DFT results

In2Ga3As5 [C2], (100) surface, 9.2 Å film; PET-OMat-S (machine-learned potential); E_surf: 0.67 J m⁻²